Simulation summary

CaBi₂O₅ (space group Pbca) by r2SCAN meta-GGA => magnetization M 0.00 Bohr magnetons per atom
Y₂Ti₂Co₁₅ (space group R3̄m) by r2SCAN meta-GGA => magnetization M 1.12 Bohr magnetons per atom